Computed values

- S3SeSn2 (space group No. 8), two-dimensional crystal, 4-layer-thick film: r²SCAN+D3(BJ)-ATM (remark: doubtful) electron affinity 5.11 eV
- N2SiSr(010) (space group No. 14), 3.6 Å thick film: PBEsol electron affinity 1.72 eV
- HfSSe, two-dimensional crystal: HSE06 electron affinity 4.96 eV
- wurtzite aluminum nitride(10-10) (space group No. 186), 8.1 Å thick film: r2SCAN electron affinity 2.73 eV; vs lab value: AlN (P63mc): electron affinity = 1.9 eV
- Ge2SSe (space group P21/m), sheet, 1 layer: SCAN electron affinity 3.32 eV
- F4MgZn(100) (space group No. 113), 9.5 Å thick film: LDA electron affinity 5.06 eV
- As4Ga3In2P(11-20) (space group No. 160), 6.1 Å thick film: HSE06+D3(BJ) electron affinity 4.45 eV
- LiLa2TaO6 (space group P21/c), (010) surface, 8.6 Å film: vdW-DF-cx electron affinity 1.88 eV